Ti4AuAsN2 (P-6m2), (11-20) surface, 6.1 Å film
functional: DFT-HSE06
calculated band gap: 0.0 eV

HoCu2In (Fm-3m)
functional: DFT (LDA)
density of states within about 0.2 eV of the Fermi level: 2.937 states/eV per atom
mean Fermi velocity: 0.974 10⁵ m/s
spin polarisation near the Fermi level: -84.34 %
largest spin moment on one atom: 3.638 μB